Calculated properties

r²SCAN on HSE06 geometries predicts that P on Si's site next to interstitial F in alpha-quartz SiO2 (space group P3221) (charge +1, spin 1/2, about C1 symmetry, nucleus: Si with 4 O at 1.59 to 1.68 Å, 1.68 Å from the atom with the most spin) (remark: HSE06, which gave the structure, may spread the hole too far) has a ∫(ρ↑ − ρ↓) dV over the atom's Voronoi cell of -0.005 electrons.
PBEsol on HSE06 geometries gives a zirconium interstitial in c-Si (charge 0, spin 1, about C3v symmetry, nucleus: Si with 4 Si at 2.33 to 2.35 Å, 4.54 Å from the atom with the most spin, mean of 6 alike) (remark: the ground state is unsure; not fully relaxed) a ∫(ρ↑ − ρ↓) dV over the atom's Voronoi cell of 0.010 electrons.